DFT results

Formula, Case, Functional, Remark, Result
CuAl2-type dimolybdenum boride, relaxed using the r2SCAN functional, r²SCAN with spin–orbit coupling + Boltzmann transport with a constant relaxation time, the same calculation in r2SCAN missed its lab check on Hall coefficients for a constant mean free path; the lattice has imaginary phonons at 295 K in one or more functionals, "normal Hall coefficient at 295 K (low field along a, negative for n-type conduction) -2.13 ×10⁻¹⁰ m³/C; low-field ordinary Hall coeff. (295 K, B ∥ c, n-type negative) -1.67 ×10⁻¹⁰ m³/C; ordinary ⟨RH⟩ (295 K, B → 0, orientation average) -1.98 ×10⁻¹⁰ m³/C"
"adsorption system of CF on hydroxylated HfO₂(-111) (monoclinic phase), 2.3 terminal and 2.3 bridging OH nm^-2", "coverage 0.76 per nm², reacted: split into CO (with O from the surface, on Hf) and F (on Hf), 1 C-F bond opened", r²SCAN+rVV10, not checked against measurements; other products may be lower, reactive adsorption energy relative to the gas-phase molecule (negative = exothermic) -3.94 eV
"Ca-Ti codoped zincblende AlN with 8.33% and 8.33% of the cations replaced, respectively", "zero pressure, one Al₄₀Ca₄Ti₄N₄₈ SQS", r²SCAN+rVV10, -, average QTAIM atomic charge of Al 2.49 e; average QTAIM atomic charge of Ti 2.02 e; average QTAIM atomic charge of Ca 1.42 e; average QTAIM atomic charge of N -2.36 e
reaction Al(N(CH3)2)3* + TiCpCl3* → Al(N(CH3)2)3Cl* + TiCpCl2* on Al-terminated Al3Ti(110), -, harmonic transition-state theory on RPBE//rev-vdW-DF2, -, "200 °C forward rate constant per site at unit coverages, log10(k/s⁻¹) -8.8; 300 °C forward rate constant per site at unit coverages, log10(k/s⁻¹) -5.3; 400 °C forward rate constant per site at unit coverages, log10(k/s⁻¹) -2.9; log10 of the reverse rate coefficient in s⁻¹ per surface site at 300 °C, for unit coverages of the reacting species -3.4"
amorphous Al₂O₃ surface at a coverage of 7.2 OH per nm², "surface O atom (bonded to 2 H and Al; donating an H bond to Cl; 0.2 Å below the adsorbate-free surface's top heavy atom) beside reacted SiMe3Cl (split into C3H9Si (on O) and Cl (with no bond to the surface)), adsorbate coverage of 0.90 per nm²", r²SCAN+rVV10, "one small patch, and a learned potential made the glass; the surface is metastable, as it has a lower form; other products may be lower", minimum O–H bond length 0.97 Å; maximum O–H bond length 1.02 Å; d_O-Al 1.89 Å; d(H···Cl) of the donated H-bond 1.87 Å
gaseous AlMe3(AsH3), name: (arsine)trimethylaluminium, ωB97M-V without VV10//ωB97X-D3(BJ), -, electric dipole moment 3.05 D
hydroxylated monoclinic ZrO₂(-111) facet bearing 4.5 bridging OH groups per square nanometer, "HfCl4 adsorbed on a full inhibitor layer of bis(dimethylamino)dimethylsilane (bound by SiMe2(NMe2)2 + H* → SiC4H12N* + C2H7N; 2.3 per nm²), in-plane cell area 1.33 nm²", transition-state theory on optB88-vdW//r²SCAN+rVV10, not checked against measurements; the reference layer relaxed to a lower form; with estimated vibrations, base-10 logarithm of the rate constant for desorption of the intact molecule in s⁻¹ at 150 °C 12.2
gas-phase dissociative electron attachment e⁻ + GaCl2(SMe) → GaCl(SMe) + Cl⁻, -, B2GP-PLYP-D3(BJ)//ωB97X-D3(BJ), not checked against measurements, thermodynamic threshold energy at 0 K 0.69 eV
180° wall between polar domains on the (21-30) plane of wurtzite CuBr, "IDB* inversion domain boundary, kinks every 2½ unit cells, wall step by motion of these kinks", r²SCAN+rVV10, not checked against measurements; small changes of the gap are unreliable, "theoretical band gap (of a single domain, on the supercell's k-mesh) 0.9 eV; theoretical band gap (with the walls, on the supercell's k-mesh) 0.9 eV; ΔE_VBM relative to a single domain 0.00 eV; conduction band minimum relative to that of a single domain -0.05 eV"
the gas-phase dissociative electron attachment e⁻ + SiBr(NMe2)2 → SiBr(NMe2)⁻ + NMe2, -, B2GP-PLYP-D3(BJ)//ωB97X-D3(BJ), not checked against measurements, thermodynamic threshold energy at 0 K 1.61 eV
β-gallia, "oxygen divacancy, 3-fold Ga-coordinated O site (mean distance 1.91 Å) and 3-fold Ga-coordinated O site (mean distance 1.87 Å), total magnetic moment 1 μB for q = +1 and 0 μB for q = 0, metastable configuration for q = 0", HISS, one charge is never the lowest (negative U); such values missed their lab check, vertical emission energy for radiative electron capture at charge state +1 0.08 eV; vertical photoionization energy for electron emission from charge state 0 3.12 eV
gaseous Mo(C6H6)(CO)⁺, "doublet, cation of: (benzene)(carbonyl)molybdenum", B2GP-PLYP-D3(BJ)//ωB97X-D3(BJ), -, Eel(quartet) − Eel(doublet) 0.61 eV
amorphous form of InGaZnO₄, "O atom (bonded to 1 Ga and 2 Zn; 3.22 Å from the defect) at interstitial H (charge +1; as a hydroxyl; nearest metals Zn at 2.4 Å, Ga at 2.5 Å, In at 2.8 Å, In at 2.9 Å and Zn at 2.9 Å)", DFT-r2SCAN, such values missed their lab check; a learned potential made the glass; includes a lasting rearrangement of the glass, ¹⁷O quadrupole coupling constant (C_Q) 6.39 MHz; η (EFG) 0.48
Ni-substituted polar orthorhombic Hf₀.₅Zr₀.₅O₂ with Ni on 9.38% of cation sites and 4.69% of the O sites vacant to compensate it, "zero stress, one Zr₁₅Hf₁₄Ni₃O₆₁ SQS supercell, coherent switching, oxygen moving across the cation planes, Pbcm pathway", DFT-PBEsol, the same calculation in r2SCAN+rVV10 missed its lab check; real films switch at far lower fields, "Ec (intrinsic, max. path slope, forward) 21.7 MV/cm; intrinsic coercive field from max. dE/dP along the path, backward switching 10.0 MV/cm"
"SiO₂(101) (α-cristobalite, 4.9 single silanols/nm²)", "reaction O-H* + TiI4 → O-TiI3* + HI (first ligand exchange), A_cell = 1.63 nm²", r²SCAN+rVV10, this method missed its lab check on barriers, "Ea (from the adsorbed state) 0.72 eV; ΔE‡ relative to separated reactants 0.00 eV; reverse activation energy relative to the adsorbed products 0.75 eV; overall barrier for reaction and desorption, taken as the largest uphill energy difference from any earlier to any later state 0.72 eV"
bare Ru(0001), "C atom (bonded to 2 H and 2 C) of intact adsorbed EtCOOH, coverage 0.99 per nm²", r²SCAN on r²SCAN+rVV10 geometries, -, Bader charge on C in the ground state 0.11 e